Computed values

Within transition-state theory on r²SCAN+rVV10, the reaction [C6H5N]H* + Hf(NMe2)4 → [C6H5N]Hf(NMe2)3* + HNMe2 (Hf(NMe2)4 = tetrakis(dimethylamido)hafnium) at a full inhibitor layer of aniline (bound by aniline → C6H6N* + ½ H2; 3.9 per nm²), less one molecule per cell, on Mo(110), with half a layer of O in threefold hollows (2×1) (1.82 nm² cell, gas at 10 Pa) (remark: not checked against measurements; from a constrained structure, not a true saddle; with estimated vibrations) is found to have a log10 of net reaction events per site per second at 150 °C, disregarding competing reactions of -16.5, a log10 of net reaction events per site per second at 250 °C, disregarding competing reactions of -14.8 and a log10 of net reaction events per site per second at 350 °C, disregarding competing reactions of -13.6.
Within transition-state theory on r²SCAN+rVV10, the reaction Ru(EtCp)* + H2 → RuH(EtCp)* + H* (with that H on an atom that held the fragment) on amorphous Ta2O5 carrying chemisorbed O-Ru(EtCp)* (from Ru(EtCp)(dmpd) + O-H*, Hdmpd eliminated), 4.7 OH per nm² (1.27 nm² cell, gas at 10 Pa) (remark: not checked against measurements; one patch of a glass that a learned potential made; the precursor's own reaction is doubtful; the slab has a lower form) is found to have a decadic logarithm of the reverse reaction rate constant, k in s⁻¹, at 250 °C of 7.9.
The reaction HfCl4 → HfCl4* (between the inhibitors) at a full inhibitor layer of aniline (bound by aniline → aniline*; 3.3 per nm²), less one molecule per cell, on non-crystalline HfO2 with an areal fluorine density of 6.7 atoms nm⁻² (1.19 nm² cell, gas at 10 Pa) was studied in transition-state theory on optB88-vdW//r²SCAN+rVV10 (remark: not checked against measurements; a lower path may exist; from a constrained structure, not a true saddle; one patch of a glass that a learned potential made; the product can fall back, so it assumes a further step that takes 1 s; the slab has a lower form; the top may be a constrained point on the way into the layer; with estimated vibrations), where its log10 of net reaction events per site per second at 150 °C, disregarding competing reactions equals 4.1, its log10 of net reaction events per site per second at 250 °C, disregarding competing reactions equals 2.0 and its log10 of net reaction events per site per second at 350 °C, disregarding competing reactions equals -0.5.
Within r²SCAN+rVV10, the reaction [C3H3N2]* + Ru(tmm)(CO)3 → [C3H3N2]Ru(tmm)(CO)2* + CO (Ru(tmm)(CO)3 = tricarbonyl(trimethylenemethane)ruthenium) at a full inhibitor layer of imidazole (bound by imidazole → C3H3N2* + ½ H2; 6.1 per nm²), less one molecule per cell, on clean copper (111) surface (1.48 nm² cell) (remark: a spectator ligand has slipped on or left its metal; an unconfirmed saddle) is found to have a Bader net atomic charge of the reacting N at the saddle point of -1.28 e, a Bader net atomic charge of the reacting Ru at the saddle point of 0.90 e and a Bader net atomic charge of the reacting C at the saddle point of 0.88 e.
Within transition-state theory on rev-vdW-DF2//r²SCAN+rVV10, dimethylbis(methylcyclopentadienyl)hafnium adsorbed on TiN (100), bare (1.78 nm² cell, gas at 10 Pa) (remark: not checked against measurements) is found to have a base-10 logarithm of the equilibrium fractional coverage of the intact adsorbate at 250 °C, without reactions of -5.5.
Bis(ethylcyclopentadienyl)ruthenium adsorbed on a full inhibitor layer of phenylphosphonic acid (bound by PhPO3H2 + OH* → PC6H6O3* + H2O; 3.4 per nm²), less one molecule per cell, on amorphous SiO2 surface bearing 4.1 OH groups per nm² (1.45 nm² cell) was studied in transition-state theory on r²SCAN+rVV10 (remark: not checked against measurements; one patch of a glass that a learned potential made; the slab has a lower form; with estimated vibrations), where its molecular desorption activation energy from the local Arrhenius slope at 250 °C equals 0.61 eV, its base-10 logarithm of the Arrhenius A factor for non-dissociative desorption in s⁻¹ at 250 °C equals 18.2, its log10 of the molecular desorption rate constant in s⁻¹ at 150 °C equals 10.9 and its log10 of the molecular desorption rate constant in s⁻¹ at 250 °C equals 12.3.
Within transition-state theory on rev-vdW-DF2//r²SCAN+rVV10, tetrakis(ethylmethylamido)hafnium adsorbed on a full inhibitor layer of aniline (bound by aniline → C6H6N* + ½ H2; 2.7 per nm²), less one molecule per cell, on bare W(110) (1.48 nm² cell, gas at 10 Pa) (remark: not checked against measurements; with estimated vibrations) is found to have a base-10 logarithm of the equilibrium fractional coverage of the intact adsorbate at 250 °C, without reactions of -7.3.
Within transition-state theory on rev-vdW-DF2//r²SCAN+rVV10, bis(acetylacetonato)dicarbonylruthenium adsorbed on amorphous TiO2 surface bearing 4.1 OH groups per nm² (1.46 nm² cell) (remark: not checked against measurements; a lower, reacted state exists; one patch of a glass that a learned potential made) is found to have a molecular desorption activation energy from the local Arrhenius slope at 250 °C of 0.94 eV, a log10 of the molecular desorption rate constant in s⁻¹ at 150 °C of 9.1, a log10 of the molecular desorption rate constant in s⁻¹ at 250 °C of 11.3 and a log10 of the molecular desorption rate constant in s⁻¹ at 350 °C of 12.7.
Triethylaluminium adsorbed on a full inhibitor layer of butanethiol (bound by BuSH → C4H9S* + ½ H2; 5.7 per nm²) on clean ruthenium (0001) surface (1.57 nm² cell) was studied in optB88-vdW//r²SCAN+rVV10 (remark: not checked against measurements), where its molecular adsorption energy, E(surface + molecule) − E(surface) − E(molecule) equals -0.70 eV.
Within r²SCAN+rVV10, the reaction O-H* + MoO2Cl2 → O-MoO2Cl* + HCl at a full inhibitor layer of octylphosphonic acid (bound by OctPO3H2 → OctPO3H2*; 4.5 per nm²) on amorphous Al2O3 surface bearing 7.2 OH groups per nm² (1.11 nm² cell) (remark: an unconfirmed saddle; one patch of a glass that a learned potential made; the reference layer relaxed to a lower form; the slab has a lower form) is found to have a TS bond length of the reacting H–Cl pair of 1.42 Å, a TS bond length of the reacting Mo–O pair of 2.25 Å, a TS bond length of the reacting O–H pair of 1.43 Å and a TS bond length of the reacting Mo–Cl pair of 3.14 Å.
MoOCl4 adsorbed on dimerized (100) face of Si0.5Ge0.5 (2×1 reconstruction, every dimer atom singly H-terminated) (1.22 nm² cell, gas at 10 Pa) was studied in transition-state theory on r²SCAN+rVV10 (remark: not checked against measurements; an electron probably moves on adsorption; one random arrangement of the alloy), where its base-10 logarithm of the equilibrium fractional coverage of the intact adsorbate at 250 °C, without reactions equals -5.0.
The reaction Ru(EtCp)* + H2 → RuH* + EtCpH on β-Si3N4(0001) with 6.0 OH and 6.0 NH per nm², carrying the product of O-H* + Ru(EtCp)(NC4H4) → O-Ru(EtCp)* + pyrrole (1.50 nm² cell) was studied in rev-vdW-DF2//r²SCAN+rVV10 (remark: not checked against measurements; other bonds change too; the slab has a lower form), where its ΔE, separated reactants → adsorbed products equals -0.53 eV, its ΔEr for non-interacting reactants going to non-interacting products equals 2.74 eV and its product desorption energy equals 3.28 eV.